DFT results

Crystal  Symmetry  Method  Shear modulus of elasticity [GPa]  Young's modulus [GPa]
BeGa2GeN4  I-42m  DFT (r2SCAN)  129  317
AuIn  Pnma  DFT (r2SCAN)  20  55
CuYSb2  P4/nmm  r2SCAN+rVV10  31  82
ScGeTe3  P2_1/m  r2SCAN+rVV10  10  28
Mg2Zn11  Pm-3  DFT (r2SCAN)  47  119
MgP2N4  I-4  r2SCAN+rVV10  94  235
Zn2SiS4  I-42m  r2SCAN+rVV10  29  74
Cd4Ag7NaGe4S16  P1  DFT (r2SCAN)  15  41
Al3Ta  C2/m  DFT (r2SCAN)  48  127
Y3SiN2  P6_3/mmc  DFT (r2SCAN)  84  207
Ca3Si2P4  P2_1/c  DFT (r2SCAN)  45  109
Zn2MgAs2  P-3m1  DFT (r2SCAN)  36  92